AuAl$_2$ (purple plague) (No. 225), Cd incorporated on the Al sublattice (Cd$_\text{Al}$)
functional: optB86b-vdW on r2SCAN geometries
remark: not checked against measurements
solution energy of Cd relative to bulk Cd and bulk Al: 0.73 eV